Calculations on ZrNbN2 (P4/mmm) (-1% uniaxial strain along [110]) with PBE yield an average strain perpendicular to the loading direction of 0.176 %. With PBEsol, we obtain for SnMgO3 (R32) (-2.4% uniaxial strain along [11-20]) an average strain perpendicular to the loading direction of 0.764 %. Calculations on Fe2LaSrO6 (P4/mmm) (-1% uniaxial strain along [001]) with PBEsol yield an average strain perpendicular to the loading direction of 0.296 %. With rev-vdW-DF2, we obtain for Ge2Au2Te5 (P-3m1) (-0.8% uniaxial strain along [1-100]) an average strain perpendicular to the loading direction of 0.292 %.